In the lab, In (I4/mmm) shows a work function of 4.2 eV. PBEsol predicts that the (0001) hcp In surface (thickness t = 13.2 Å) has a work function of 3.94 eV.

PBE gives the (100) surface of Si3C2Ge [I-4m2] (4.9 Å film) a work function of 4.95 eV.

LDA gives the (110) MnCrGe2 surface [Fm-3m, No. 225] (thickness t = 6.2 Å) a work function of 4.76 eV.

LDA gives the (0001) surface of MoSn2 [P6222] (12.3 Å film) a work function of 4.47 eV.

r²SCAN predicts that a two-dimensional crystal of Janus PtSSe [P3m1, No. 156] (4-layer slab) (remark: doubtful) has a work function of 5.83 eV.

In the lab, Te (P3121) shows a work function of 4.8 eV (photoelectric). LAK gives the (0001) surface of trigonal Te [P3221] (13.9 Å film) a work function of 4.52 eV.

LDA gives a sheet of SbVSe4 [P2/m] (2 layers) (remark: doubtful) a work function of 5.39 eV.

revPBE predicts that the (001) CoB surface [Pnma, No. 62] (thickness t = 7.8 Å) has a work function of 4.71 eV.